According to r²SCAN, SiB₄As₃ (I-42m) has a total magnetic moment per atom of 0.00 μB/atom.

At the r2SCAN+D4 level, AuSbTe4 (P-3m1) shows a total magnetic moment per atom of 0.00 μB/atom.

At the HSE06 level, Cu2GeO3 (C2/m) shows a total magnetic moment per atom of 0.00 μB/atom.

At the HSE06 level, Hf₁₁Zr₇N₂₄ (Amm2) shows a total magnetic moment per atom of 0.00 μB/atom.

At the PBEsol level, AcNiGe₃ (I4mm) shows a total magnetic moment per atom of 0.00 μB/atom.

According to HSE06, Mo2CrSi2B6P12 (C2) has a total magnetic moment per atom of 0.00 μB/atom.

At the r²SCAN level, ordered Mn₂Ga₀.₅Al₂.₅ (C2/m) shows a total magnetic moment per atom of 1.15 μB/atom.

According to r2SCAN+rVV10, cesium tin trichloride (Pna2₁) has a total magnetic moment per atom of 0.00 μB/atom.